Simulation summary

| formula | functional | stretched Ru-C bond length in the TS geometry (bond breaking) [Å] | transition-state imaginary-mode wavenumber with immobile slab atoms, sign dropped [cm-1] | Bader charge on the adsorbate in the transition state (net) [e] | ZPVE correction to the forward barrier height [eV] |
|---|---|---|---|---|---|
| the reaction Ru(cyclo[CH2CHCHCHCHCH])(CO)3* → Ru(CO)3* + cyclo[CH2CHCHCHCHCH]* on Ru(10-15) | rev-vdW-DF2 | 2.59 | 175 | -1.28 | 0.01 |